Simulation summary

CoFe (Fd-3m)
functional: r²SCAN
magnetic moment: 2.34 μB/atom
expt.: CoFe (Pm-3m): saturation moment per atom = 2.4 μB (nearly complete atomic order)

Pd3Mn2Rb2Br12 (P2_1/m)
functional: r2SCAN+U+rVV10
magnetic moment: 0.00 μB/atom

Cd3Be2Li5P5 (C2)
functional: r²SCAN
magnetic moment: 0.00 μB/atom

RuMnO3 (P-1)
functional: r2SCAN+rVV10
magnetic moment: 0.00 μB/atom

Zn3Fe (P6_3/mmc)
functional: r²SCAN
magnetic moment: 0.00 μB/atom

MnF2 (P-31m)
functional: r²SCAN
magnetic moment: 0.56 μB/atom

TaCu2KSe4 (Ama2)
functional: r²SCAN
magnetic moment: 0.00 μB/atom

BiLa4O4Br (Cmmm)
functional: r²SCAN
magnetic moment: 0.00 μB/atom

Mn2LiO4 (Pmc2_1)
functional: r2SCAN+U
remark: the magnetic order is undecided
magnetic moment: 1.00 μB/atom

InNaS2 (I4_1/amd)
functional: GGA-PBE
magnetic moment: 0.00 μB/atom

Li2Mn2OS2 (Cmce)
functional: r²SCAN
magnetic moment: 0.00 μB/atom

MnS2 (Pa-3)
functional: GGA-PBE
magnetic moment: 0.33 μB/atom